{"compound": "OH-covered Cu2O(100) (5.6 bridging OH per nm²), a model for native Cu oxide", "system": "reaction MoO2Br2 → MoO2Br* + Br* (with one of the surface's OH pulled off it and onto the Mo), 1.43 nm² supercell", "method": "HSE06-D3(BJ)//r2SCAN+rVV10", "remark": "not checked against measurements", "E(adsorbed products) − E(separated reactants) [eV]": -2.13}
{"compound": "a-HfO2 (6.7 OH/nm²)", "system": "reaction Hf(NMe2)4 → HfC8H24N4(H)* (in which the surface's O-H bond parts, with what it took from the surface in brackets; Hf(NMe2)4 = tetrakis(dimethylamido)hafnium) at a full inhibitor layer of hexafluoroacetylacetone (enol) (bound by Hhfac + OH* → C5HO2F6* + H2O; 2.5 per nm²), 1.19 nm² supercell", "method": "rev-vdW-DF2//r2SCAN+rVV10", "remark": "not checked against measurements; one patch of a glass that a learned potential made; other bonds change too", "E(adsorbed products) − E(separated reactants) [eV]": -0.09}
{"compound": "reaction AlCpI2* → AlCpI* + I* on Al/Co-terminated CoAl(110)", "method": "r2SCAN+rVV10//rev-vdW-DF2", "remark": "this method puts whole depositions too far uphill; a bond is so stretched that an adsorbate may be little more than its pieces; close to its periodic image, so may depend on the cell's size; the slab's lower magnetic state isn't used", "energy of reaction with all species adsorbed separately [eV]": 0.00}
{"compound": "the reaction CNH* → CN* + H* on W(110)", "method": "RPBE//rev-vdW-DF2", "remark": "not checked against measurements", "energy of reaction with all species adsorbed separately [eV]": -0.83}
{"compound": "dissociation of Ru(CH3CH(CH2)CH3)F4* into Ru(CH3C(CH2)CH3)F4* and H* on Al-terminated RuAl(100)", "method": "optB88-vdW//rev-vdW-DF2", "remark": "this method puts whole depositions too far uphill", "energy of reaction with all species adsorbed separately [eV]": -0.34}
{"compound": "*NH3 + *I → *NH2 + *HI on the mixed N/Ti-terminated TiN(100) surface", "method": "r2SCAN+rVV10//rev-vdW-DF2", "remark": "not checked against measurements", "energy of reaction with all species adsorbed separately [eV]": 2.17}
{"compound": "*BH3 + *Cl → *BH2 + *HCl on Cu(111)", "method": "RPBE//rev-vdW-DF2", "remark": "not checked against measurements", "energy of reaction with all species adsorbed separately [eV]": 1.17}
{"compound": "C2H5(ads) → CH3CH(ads) + H(ads) on the Pt(111) surface", "method": "RPBE//rev-vdW-DF2", "remark": "not checked against measurements", "energy of reaction with all species adsorbed separately [eV]": 0.19}
{"compound": "the reaction SiI3OC(CH3)(CHC(CH3)(O))* → SiI2OC(CH3)(CHC(CH3)(O))* + I* on Si-terminated MnP-type RhSi(011) (axes b < a < c)", "method": "r2SCAN+rVV10//rev-vdW-DF2", "remark": "not checked against measurements; a lower, chelated state may have been missed", "energy of reaction with all species adsorbed separately [eV]": -1.82}
{"compound": "decomposition of adsorbed Mo(HN(CH3)2)(NH2) to adsorbed Mo(NH2) and HN(CH3)2 on the (001) surface of β-Mo2N terminated by molybdenum and nitrogen", "method": "r2SCAN+rVV10//rev-vdW-DF2", "remark": "this method puts whole depositions too far uphill", "energy of reaction with all species adsorbed separately [eV]": -0.02}
{"compound": "pristine Mo(110)", "system": "reaction BuNH2 → C4H10N* + H* (by C-H scission; BuNH2 = butylamine), 1.12 nm² supercell", "method": "r2SCAN+rVV10", "remark": "not checked against measurements", "E(adsorbed products) − E(separated reactants) [eV]": -2.13}
{"compound": "elementary step CH2C* → CH2* + C* on Al3Ta(110) with Al termination", "method": "rev-vdW-DF2", "remark": "not checked against measurements", "energy of reaction with all species adsorbed separately [eV]": 0.90}
{"compound": "reaction Al(CH3CH(CH2)CH3)3Cl* + Ti(CH3)Cl2* → Al(CH3CH(CH2)CH3)2Cl* + Ti(CH3CH(CH2)CH3)(CH3)Cl2* on Al-terminated γ-TiAl(110)", "method": "RPBE//rev-vdW-DF2", "remark": "this method puts whole depositions too far uphill; may include the slab's own magnetism", "energy of reaction with all species adsorbed separately [eV]": -0.19}
{"compound": "Nb(110) with 4.9×10¹⁴ Cl/cm² on its terrace", "system": "etch step *NbO + *Cl → NbOCl(g) (the Nb is an adatom, and takes Cl from the terrace), 1.23 nm² surface cell", "method": "r2SCAN+rVV10", "remark": "not checked against measurements; the open-shell product is less sure", "reaction energy to the separated products [eV]": 5.60, "desorption energy of the volatile product [eV]": 5.74}
{"compound": "hydroxylated (101) surface of α-cristobalite SiO2, 4.9 OH nm⁻², all single silanols", "system": "reaction O-GaMe2* + O3 → O-GaMe(CH2-OOOH)* (oxidant's insertion; following O-H* + GaMe3 → O-GaMe2* + CH4; the grafted Ga is bonded to one O and one OH of the surface), 1.63 nm² surface cell", "method": "HSE06-D3(BJ)//r2SCAN+rVV10", "remark": "not checked against measurements", "reaction energy with the separated reactants as the zero of energy, to the product [eV]": -2.14, "product energy referenced to the separated reactants, at the energetically preferred site found [eV]": -2.27}
{"compound": "H/Ge(001)-(2×1) (H on the remaining sites, one As at the other end of the first atom's dimer)", "system": "reaction Cl* + H* → HCl(g) (recombinative desorption) at neighbouring atoms of two dimers in one row (Ge-Cl and Ge-H), As site unoccupied by H, 2.56 nm² periodic cell", "method": "rev-vdW-DF2//r2SCAN+rVV10", "remark": "not checked against measurements", "reaction energy to the separated products [eV]": 1.85}
{"compound": "Si0.75Ge0.25(001) 2×1 surface with spectator H adatoms away from the reaction site, its in-plane lattice fixed to that of Si (−1.0% strain)", "system": "reaction Cl* + H* → HCl(g) (recombinative desorption) at the two atoms of one dimer (Si-Cl and Ge-H), 2.36 nm² surface cell", "method": "ωB97M-V//r2SCAN+rVV10", "remark": "not checked against measurements; one random arrangement of the alloy", "reaction energy to the separated products [eV]": 2.77}
{"compound": "the reaction CH3C(CH)CHC(CH3)CH2O* + O* → CH3C(C)CHC(CH3)CH2O* + OH* on Ru(10-11)", "method": "r2SCAN+rVV10//rev-vdW-DF2", "remark": "not checked against measurements", "energy of reaction with all species adsorbed separately [eV]": 0.04}
{"compound": "SiCH3* + H* → CH4* + Si* on an Si-terminated TaSi2(10-12) slab", "method": "r2SCAN+rVV10//rev-vdW-DF2", "remark": "not checked against measurements", "energy of reaction with all species adsorbed separately [eV]": 0.62}
{"compound": "amorphous Si3N4 with surface densities of 4.3 NH2 and 4.3 NH per nm²", "system": "reaction N-H* + PH3 → N-PH2* + H2, 1.16 nm² supercell", "method": "HSE06-D3(BJ)//r2SCAN+rVV10", "remark": "not checked against measurements; its edge-sharing tetrahedra may be unusually reactive; one patch of a glass that a learned potential made; the slab has a lower form", "E(adsorbed products) − E(separated reactants) [eV]": 0.13, "ΔE_r for non-interacting reactants going to non-interacting products [eV]": 0.25, "E_des of the gaseous product [eV]": 0.12}
{"compound": "bare C54-TiSi2(001) slab", "system": "reaction pyridine → C5H4N* + H* (by C-H scission), 1.57 nm² supercell", "method": "RPBE//r2SCAN+rVV10", "remark": "not checked against measurements; other bonds change too; the slab has a lower form", "E(adsorbed products) − E(separated reactants) [eV]": -0.50}
{"compound": "hydroxylated m-ZrO2(-111) surface (4.5 bridging OH/nm²)", "system": "reaction [C4H10O3P]H* + HfCl4 → [C4H10O3P]HfCl3* + HCl at a full inhibitor layer of butylphosphonic acid (bound by BuPO3H2 + OH* → PC4H10O3* + H2O; 4.5 per nm²), 1.33 nm² supercell", "method": "ωB97M-V//r2SCAN+rVV10", "remark": "not checked against measurements; a chelated product may be lower; the reference layer relaxed to a lower form", "ΔE_r for non-interacting reactants going to non-interacting products [eV]": 0.26}
{"compound": "amorphous Ta2O5 with 4.7 OH per nm²", "system": "reaction [C5H13O2Si]* + Ru(tmm)(CO)3 → [C5H13O2Si]Ru(tmm)(CO)2* + CO (Ru(tmm)(CO)3 = tricarbonyl(trimethylenemethane)ruthenium) at a full inhibitor layer of trimethoxy(propyl)silane (bound by Si(nPr)(OMe)3 + H* → SiC5H13O2* + CH4O; 1.6 per nm²), less one molecule per cell,, 1.27 nm² cell", "method": "ωB97M-V//r2SCAN+rVV10", "remark": "not checked against measurements; one patch of a glass that a learned potential made; the slab has a lower form", "E(adsorbed products) − E(separated reactants) [eV]": 0.41, "ΔE_r for non-interacting reactants going to non-interacting products [eV]": 0.73}
{"compound": "CH3NH2(ads) → CH2NH2(ads) + H(ads) on Si-terminated NiSi2(111)", "method": "optB88-vdW//rev-vdW-DF2", "remark": "not checked against measurements", "energy of reaction with all species adsorbed separately [eV]": 0.26}